Computed values

Calculations on a neutral I-on-Hg antisite in KHgC2N2I [Cmcm] (28-atom cell, from the pure elements) with r²SCAN yield an energy of formation of 2.4 eV. Calculations on a neutral Rh-on-Al antisite (site 5 of 6) in Ir3RhAl6 [P3m1] (30-atom cell, from the pure elements) with PBEsol yield an energy of formation of 2.2 eV. Calculations on a neutral Mg vacancy in MgScS2 [R-3m] (28-atom cell, from the pure elements) with PBEsol yield an energy of formation of 0.0 eV. With HSE06, we obtain for a neutral thallium vacancy in Tl2ThLi2S4 [C2/m, monoclinic] (36-atom simulation cell, with respect to the elemental phases) (remark: doubtful: it includes the strain energy of another functional's geometry) an energy of formation of 2.1 eV. With LDA, we obtain for neutral arsenic on the gallium site (site 4 of 5) in AlGa5P2As4 [Pmm2, orthorhombic] (24-atom simulation cell, with respect to the elemental phases) (remark: doubtful: it includes the strain energy of another functional's geometry) an energy of formation of 2.1 eV. With SCAN+rVV10, we obtain for neutral lithium in an interstitial position in Fe2TiBa3O9 [P-3m1, trigonal] (30-atom simulation cell, with respect to the elemental phases) (remark: doubtful: it includes the strain energy of another functional's geometry) an energy of formation of -1.3 eV. With MACE-MPA-0 (machine-learned potential), we obtain for neutral nitrogen in an interstitial position in Al3NiPtRh [P4mm, tetragonal] (24-atom simulation cell, with respect to the elemental phases) (remark: doubtful) an energy of formation of 0.7 eV. Calculations on neutral hydrogen in an interstitial position in GaZnAg6 [P4/mmm, tetragonal] (32-atom simulation cell, with respect to the elemental phases) with r²SCAN+D4 yield an energy of formation of 0.7 eV. Calculations on a neutral hydrogen vacancy in IrK2RbH6 [Fm-3m, cubic] (30-atom simulation cell, with respect to the elemental phases) with LDA (remark: doubtful: it includes the strain energy of another functional's geometry) yield an energy of formation of 2.0 eV. Calculations on a neutral Mg-on-Au antisite in MgAu2O4 [C2/c] (28-atom cell, from the pure elements) with optPBE-vdW (remark: doubtful: it includes the strain energy of another functional's geometry) yield an energy of formation of -3.6 eV. Calculations on neutral antimony on the titanium site (13-fold site) in VTi6Sb2 [P-62m, hexagonal] (27-atom simulation cell, with respect to the elemental phases) with r²SCAN+D3(BJ) yield an energy of formation of 1.8 eV. Calculations on a neutral hafnium vacancy (site 1 of 3) in TiHf3S2Se6 [P3m1, trigonal] (48-atom simulation cell, with respect to the elemental phases) with rVV10 (remark: doubtful) yield an energy of formation of 6.4 eV. With r²SCAN, we obtain for a neutral fluorine vacancy (site 2 of 2) in Nb2F5 [Im-3m, cubic] (42-atom supercell, Nb-rich conditions) an energy of formation of 1.9 eV. Calculations on neutral indium on the arsenic site (site 2 of 4) in Ga4InAs4Sb [Cm, monoclinic] (30-atom simulation cell, with respect to the elemental phases) with PBEsol yield an energy of formation of 2.1 eV. With BEEF-vdW, we obtain for a neutral phosphorus self-interstitial in CuGe2P3 [Imm2, orthorhombic] (30-atom simulation cell, with respect to the elemental phases) (remark: doubtful: it includes the strain energy of another functional's geometry) an energy of formation of 3.3 eV. With PBEsol, we obtain for a neutral Ag vacancy in Zr2Pd2Ag2InAl [P-4m2] (32-atom cell, from the pure elements) an energy of formation of 0.3 eV.